crystal, symmetry, functional, remark, result
Zn3Y6Al2In, "Immm, orthorhombic", rev-vdW-DF2, doubtful: it includes the strain energy of another functional's geometry, ΔEf -0.46 eV/atom
Zn7STe6, "R-3m, rhombohedral", r2SCAN+SOC, doubtful, N(E) within ~0.4 eV of EF 0.315 states/eV per atom